According to DFT (PBEsol), HfSi3C4 in Amm2 (Imm2 order with 42% unlike pairs) has a formation energy per atom of -0.05 eV per atom. According to DFT (PBEsol), Pb4S2SeTe in No. 121 (using the Hg4S2SeTe cell parameters) has a N(E) within ~0.2 eV of EF of 0.302 states/eV per atom. At the HISS level, C7H13Cl2N in No. 19 (at 0.5 GPa) shows a calculated Eg^dir of 7.288 eV. At the HSE12 level, Zr3TaSn2 in P-3m1 shows a N(E) within ~0.2 eV of EF of 0.312 states/eV per atom. At the hybrid DFT (HSE06) level, KAc2OsSe6 in No. 225 shows a calculated bandgap energy of 0.00 eV. According to HSE06+D3(BJ), Ta2Sn3Te10 in No. 164 has a calculated bandgap energy of 0.00 eV. According to DD-r²SCANH, vacancy-ordered double perovskite Rb2SeBr6 in Fm-3m (+1.2% uniaxial strain along [111]) has a calculated bandgap energy of 3.41 eV. According to PET-OMAD-S (machine-learned potential), Ag2Au6GaSb in C2 has a mean atomic volume of 17.5 Å³/atom. At the DFT (PBEsol) level, GaBP2 in No. 115 shows a bulk elastic modulus of 118 GPa. According to DFT-LDA, Cu2SiSe3 in No. 9 has a mean atomic volume of 20.4 Å³/atom. At the DFT (PBEsol) level, PdSe2 in C2/m shows a N(E) within ~0.4 eV of EF of 0.401 states/eV per atom. At the BLYP level, RuNi3Cu2 in No. 156 shows a calculated bandgap energy of 0.00 eV.